r2SCAN run on HgPtBa (#62) finished: energy of formation = -0.73 eV/atom
G₀W₀@r2SCAN run on NaGeCl3 (#62) finished: computed excess of the least direct gap over the band gap by G0W0, before the exciton = 0.06 eV